Computed values

Q: What does HSE06 give for CuBSSe (Cc, No. 9) (-0.8% biaxial strain in the (100) plane)?
A: The theoretical smallest valence-to-conduction band gap at the same k-point is 2.389 eV, the median energy of optical transitions is 6.755 eV, the energy difference ΔE with respect to the unstrained lattice is 1.392 meV per atom and the ⟨σ_∥⟩ (tension positive) is -1.804 GPa.